## orthorhombic TiNb2WAl12 (Cmm2), neutral niobium antisite on the aluminum site (next to 8 Al, 1 Nb, 1 Ti and 2 W), 48-atom cell, from the pure elements
hybrid DFT (HSE06) results
remark: doubtful: it includes the strain energy of another functional's geometry
formation energy: 1.05 eV

## tetragonal CuGaAl (P4/nmm), neutral copper antisite on the aluminum site, 24-atom cell, from the pure elements
hybrid DFT (HSE06) results
remark: doubtful: it includes the strain energy of another functional's geometry
formation energy: 0.70 eV

## double perovskite Ca2AlNbO6, neutral missing niobium atom, 40-atom cell, from the pure elements
MACE-MPA-0+D3(BJ) (machine-learned potential) results
formation energy: 16.07 eV

## rhombohedral Ru3PtGa4 (R-3m), neutral missing gallium atom (8-fold site), 32-atom cell, from the pure elements
DFT (r2SCAN) results
remark: doubtful
formation energy: 2.46 eV

## tetragonal Y4FeZn3 (P4/mmm), neutral zinc antisite on the yttrium site (8-fold site), 32-atom cell, from the pure elements
r²SCAN+rVV10 results
remark: doubtful: this method may have relaxed the cell to another structure than the given one
formation energy: 0.08 eV

## Bi2Sb2S3Se3, neutral S-on-Bi antisite (3-fold site) in a sheet, 30-atom cell, from the pure elements
DFT (PBEsol) results
remark: doubtful: it relaxed to a cell whose proportions differ from the given one's by over 8%
formation energy: 1.59 eV

## Si2CGe (Cm), neutral Si vacancy (site 3 of 8), 48-atom cell, from the pure elements
hybrid DFT (HSE06) results
remark: doubtful: it includes the strain energy of another functional's geometry
formation energy: -1.39 eV

## orthorhombic ordered In0.75Ga0.25P0.75As0.25 (Amm2), neutral missing phosphorus atom (next to 1 Ga and 3 In), 32-atom cell, from the pure elements
DFT (PBEsol) results
formation energy: 2.44 eV